DFT results

Q: What does r²SCAN+rVV10 give for triclinic Ag2 Se1 Te1 [P1]?
A: The ρ × λ (worst axis) is 50.1 ×10⁻¹⁶ Ω m².

Task: estimate the r²SCAN result for orthorhombic Zr2Pt3 intermetallic [Cmcm].
Answer: Vzz(Zr) 3.18 ×10²¹ V/m², η of the EFG at Zr 0.30, Zr quadrupolar coupling constant CQ (absolute value) 13.5 MHz and highest nuclear quadrupole resonance frequency of zirconium 4.00 MHz

Task: estimate the r²SCAN+U result for tetragonal F6 Fe1 I1 Rb2 [I4/mmm].
Answer: mean Fe spin magnetic moment including the spin polarization it induces 5 Bohr magnetons

Task: estimate the r²SCAN+rVV10 result for tetragonal indium tin antimonide (InSn2Sb3) [I4/mmm].
Answer: L* value 92, CIE 1976 a* coordinate -1, CIE 1976 b* coordinate 0.00 and metric chroma C*ab 1